Simulation summary

| Crystal | Symmetry | System | Theory | Remark | net magnetization [μB/atom] |
|---|---|---|---|---|---|
| rhombohedral Mn2Se3 | R-3 | - | PBEsol | - | 1.10 |
| SrAgVTe3 | P21/m | - | HSE06 | - | 0.33 |
| tetragonal AuCoBaP | P4/nmm | (100) surface plane, d_slab = 3.8 Å | LDA | - | 0.00 |
| rhombohedral Ni2Y2Se | R-3m | (10-11) surface plane, d_slab = 13.4 Å | BEEF-vdW | - | 0.02 |
| Na2Li3RuO4 | C2 | - | PBEsol | - | 0.30 |
| FePt2Mn | Cmmm | - | HSE12s | - | 2.15 |
| MnAl2Ge | Cmcm | - | r2SCAN | - | 0.20 |
| tetragonal RuDyAsO | P4/nmm | - | HSE06 | - | 1.25 |
| rhombohedral Al4Pt2Ti | R-3m | (10-11) surface plane, d_slab = 10.9 Å | HSE06 | - | 0.15 |
| tetragonal CoMnBaP2 | I-4m2 | (100) surface plane, d_slab = 5.7 Å | r2SCAN | doubtful | 0.66 |
| orthorhombic Pb3CuMn2Sc3 | Amm2 | - | PBEsol | - | 0.73 |
| MnBiSe2Br | - | (001) film, about 13 Å thick | HSE06 | not the ground state | 1.00 |
| tetragonal Al4CuNiPtCo | I4mm | - | GAM | - | 0.13 |
| tetragonal MnScSi | P4/nmm | (100) surface plane, d_slab = 5.6 Å | r2SCAN | - | 0.68 |
| orthorhombic RuSr2KO5 | Immm | (100) surface plane, d_slab = 7.7 Å | HISS | not the ground state | 0.33 |
| cubic RuCs2Cl6 | Fm-3m | (110) surface plane, d_slab = 10.7 Å | r2SCAN | - | 0.22 |